First-principles data

Task: estimate the r2SCAN+rVV10 result for tetragonal La3Cr2N6 [I4/mmm, no. 139] (spin-unpolarized) (remark: doubtful: it includes the strain energy of another functional's geometry).
Answer: energy relative to the ferromagnetic start 215.6 meV per Cr atom

Q: What does PBEsol+SOC give for tetragonal Sr2CrTaO6 [P4/mbm, no. 127] (collinear AFM, moments changing sign from one (100) plane to the next) (remark: doubtful: it includes the strain energy of another functional's geometry)?
A: The energy relative to the ferromagnetic start is -220.4 meV per Cr atom.